First-principles data

| Compound | Functional | Remark | Harmonic free energy of adsorption at 10 Pa (200 °C) [eV] | Harmonic free energy of adsorption at 10 Pa (300 °C) [eV] | Harmonic free energy of adsorption at 10 Pa (400 °C) [eV] |
|---|---|---|---|---|---|
| AlCp adsorbed on Al-terminated Al3Ta(110) | r²SCAN+rVV10//rev-vdW-DF2 | the same calculation in rev-vdW-DF2 missed its lab check on binding energies | -0.43 | -0.18 | 0.06 |